r²SCAN run on ZrCo2Si2(100) surface (space group I4/mmm), 7.4 Å thick film finished: electron work function = 4.5 eV
r²SCAN run on SrLaAlO4 (space group I4mm), Pb substituting for Al, 1 in 5 finished: net spin magnetisation per cell = 1 μB, largest single-site spin moment (m_max) = 0.271 μB
PBE run on Sc2YN3 (space group C2/m), neutral N monovacancy (next to 5 Sc and 1 Y), 24-atom supercell, elemental reference states finished: energy of formation = 3.2 eV
PBE run on SrCaBrCl3 (space group R3m) finished: density = 3.018 g/cm³, avg. NN distance rNN = 2.985 Å, unit-cell edge length a = 4.864 Å, unit-cell parameter c = 25.29 Å, mean nearest-neighbour (NN) distance of chlorine for a coordination number of 4 = 3.007 Å, mean nearest-neighbour (NN) distance of bromine for a coordination number of 4 = 3.113 Å